Calculated properties

With HSE06@PBE, we obtain for LiSnNO in Pca2₁, orthorhombic a theoretical Eg of 2.82 eV. Calculations on zinc-blende InP in F-43m (-1% biaxial strain in the (001) plane) with PET-OMat-S (machine-learned potential) yield a strain energy of 1.409 meV/atom and a direction-averaged in-plane stress σip (positive for tension) of -0.847 GPa. With r2SCAN, we obtain for KCdLuH₆ in P3m1, trigonal a mh* (harmonic average over directions) of 0.400 mₑ. Calculations on LiAuGa₂ in Fm-3m, cubic with LDA yield a minimum optical phonon frequency ω_min at the Γ point (imaginary modes negative) of 125.1 cm⁻¹. With HSE03, we obtain for Zn₄GeSiO₈ in I-4, tetragonal (+2% uniaxial strain along [110], other dimensions held) a theoretical smallest valence-to-conduction band gap at the same k-point of 3.814 eV. With MACE-MPA-0+D3(BJ) (machine-learned potential), we obtain for MgZnCl4 in C2/m (-0.8% biaxial strain in the (100) plane) (remark: without LO-TO splitting) a highest phonon wavenumber at q = 0 (without LO–TO splitting) of 314 cm⁻¹. Calculations on Cd₄Hg₂S₃Se₃ in P-3m1, trigonal with MACE-MPA-0 (machine-learned potential) (remark: without LO-TO splitting) yield a highest phonon wavenumber at q = 0 (without LO–TO splitting) of 215 cm⁻¹. With PBE, we obtain for CsReS₄ in I4₁/amd, tetragonal an a-axis lattice constant of 6.789 Å, a unit cell dimension c of 18.98 Å, a density of 3.397 g/cm3 and an average distance from each atom to its closest neighbor of 2.437 Å. With HSEsol, we obtain for TiSi3O8 in Cmmm a theoretical smallest valence-to-conduction band gap at the same k-point of 3.497 eV. Calculations on alpha-bismuth with PW91 (remark: doubtful) yield a D(E) averaged from about 0.2 eV below to about 0.2 eV above EF of 0.073 states/eV per atom. Calculations on Hf₃Cu₄Ga₂ in P-62m, hexagonal with r2SCAN yield a density of 11.08 g/cm3, an average distance from each atom to its closest neighbor of 2.524 Å, an a-axis lattice constant of 6.407 Å, a unit cell dimension c of 3.918 Å and a ⟨d⟩ from the Ga site to its 9 NNs of 2.673 Å. Calculations on Ge₂Si in C2/m, monoclinic (+1% biaxial strain in the (001) plane) with PBE (remark: without LO-TO splitting) yield a highest phonon wavenumber at q = 0 (without LO–TO splitting) of 443 cm⁻¹.